Within PBE, L11 CuPt [R-3m, rhombohedral] is found to have a lattice parameter a of 2.736 Å and a lattice parameter c of 12.96 Å. In experiments on CuPt (R-3m), a = 2.7, c = 12.9 Å (L1_1 (rhombohedral, ordered)).